wurtzite ZnO alloyed with Mg at 16.7% of the cation sites, fully relaxed, one Zn₄₀Mg₈O₄₈ SQS, uniform switching through the layered hexagonal (P6_3/mmc) structure by r2SCAN+rVV10 → volume per cation site (TS) 22.43 Å³, ratio of lattice constants c/a at the transition state 1.309, computed bandgap energy (at the transition state) 1.74 eV
antipolar orthorhombic (Pbca) Hf0.5Zr0.5O2 with Sc on 6.25% of the cation sites, compensating vacancies on 1.56% of the O sites and uncompensated vacancies on 1.56% of the O sites, stress-free, one quasi-random Hf15Zr15Sc2O62 cell by r2SCAN+rVV10 → unit-cell volume per cation site 33.20 Å³
(Al, P):Hf₀.₅Zr₀.₅O₂, antipolar orthorhombic Pbca, Al/(all cations) = 9.38%, P/(all cations) = 9.38%, zero stress, one Hf₁₃Zr₁₃Al₃P₃O₆₄ special quasirandom structure (SQS) by r2SCAN+rVV10 → unit-cell volume per cation site 32.95 Å³
antipolar o-ZrO₂ (Pbca) with Ge substituted at 6.25% of the cation sites, in-plane lattice fixed to the polar phase's (001) plane at 0% biaxial strain, most stable orientation of this phase, one Zr₃₀Ge₂O₆₄ special quasirandom structure by r2SCAN+rVV10 → unit-cell volume per cation site 33.41 Å³, mean biaxial stress (tension positive) 1.8 GPa
polar Pca2₁ HfO₂ containing Lu on 6.25% of cation sites together with compensating O-site vacancies on 1.56% of O sites, zero external stress, one special quasi-random Hf₃₀Lu₂O₆₃ cell, domain-wall-free switching with interchange of the spacer and polar layers by r2SCAN+rVV10 (remark: another path to the same state is lower) → volume per cation site (TS) 35.48 Å³, computed bandgap energy (at the transition state) 4.02 eV
GaN with 18.8% cation-site Ge doping compensated by 6.25% cation-site vacancies in the layered-hexagonal (h-BN-type) phase, layers held planar, zero stress, one Ga₃₆Ge₉N₄₈ special quasirandom structure (SQS) by r2SCAN+rVV10 → unit-cell volume per cation site 21.88 Å³, ratio of the c to the a lattice parameter 1.432
Sc/Nb co-substituted Pca2₁ ZrO₂ (Sc on 3.12% of cation sites, Nb on 3.12% of cation sites), zero stress, single Zr₃₀ScNbO₆₄ SQS, lowest-energy unconstrained switching path found, 32 f.u. reversed by r2SCAN+rVV10 → volume per cation site (TS) 33.84 Å³, computed bandgap energy (at the transition state) 3.82 eV
antipolar orthorhombic (Pbca) Hf0.5Zr0.5O2 with Yb on 6.25% of the cation sites and compensating vacancies on 1.56% of the O sites, stress-free, one quasi-random Hf15Zr15Yb2O63 cell by r2SCAN+rVV10 → unit-cell volume per cation site 33.56 Å³
wurtzite GaN alloyed with In at 33.3% of the cation sites, (0001) film, εxx = εyy = -2%, single SQS cell (Ga₃₂In₁₆N₄₈) by r2SCAN+rVV10 → unit-cell volume per cation site 24.45 Å³, ratio of the c to the a lattice parameter 1.677, internal parameter u averaged over the cell 0.3714, mean biaxial stress (tension positive) -7.9 GPa
h-BN-like GaN with 20.8% Sc substitution on the cation sublattice, layers constrained to be planar, zero stress, one Ga₃₈Sc₁₀N₄₈ special quasirandom structure (SQS) by r2SCAN+rVV10 → unit-cell volume per cation site 22.90 Å³, ratio of the c to the a lattice parameter 1.350
Ce-doped polar orthorhombic ZrO₂ (Pca2₁) with Ce on 3.12% of cation sites, zero stress, single Zr₃₁CeO₆₄ SQS, homogeneous polarization switching via the tetragonal phase by r2SCAN+rVV10 → volume per cation site (TS) 34.19 Å³, computed bandgap energy (at the transition state) 2.62 eV
wurtzite GaN alloyed with B at 4.17% of the cation sites, zero stress, single Ga₄₆B₂N₄₈ SQS, lowest-energy unconstrained switching path found, 48 f.u. reversed by r2SCAN+rVV10 → volume per cation site (TS) 22.62 Å³, ratio of lattice constants c/a at the transition state 1.650, computed bandgap energy (at the transition state) 2.32 eV
antipolar orthorhombic (Pbca) ZrO2 with Si on 6.25% of the cation sites, clamped to the polar phase's (001) plane at +2% biaxial strain, in its own lowest orientation, one quasi-random Zr30Si2O64 cell by r2SCAN+rVV10 → unit-cell volume per cation site 34.39 Å³, mean biaxial stress (tension positive) 7.3 GPa
Al–Ce co-doped polar o-phase ZrO₂ (Pca2_1) with Al on 6.25% and Ce on 3.12% of cation sites, compensated by vacancies on 1.56% of O sites, zero stress, single Zr₂₉Al₂CeO₆₃ SQS, homogeneous polarization switching via the tetragonal phase by r2SCAN+rVV10 → volume per cation site (TS) 33.98 Å³, computed bandgap energy (at the transition state) 2.24 eV
C-doped polar orthorhombic HfO₂ (Pca2₁) with C on 6.25% of cation sites, zero stress, single Hf₃₀C₂O₆₄ SQS, homogeneous polarization switching via the tetragonal phase by r2SCAN+rVV10 (remark: the tetragonal structure is no minimum here, so the path may pass by others) → volume per cation site (TS) 33.41 Å³, computed bandgap energy (at the transition state) 4.57 eV
Hf₀.₇₅Zr₀.₂₅O₂ in the polar orthorhombic phase (space group Pca2_1, No. 29) with uncompensated V_O on 1.56% of O sites, zero external stress, one special quasi-random Hf₂₄Zr₈O₆₃ cell, domain-wall-free switching with interchange of the spacer and polar layers by r2SCAN+rVV10 (remark: another path to the same state is lower) → volume per cation site (TS) 35.37 Å³, computed bandgap energy (at the transition state) 1.75 eV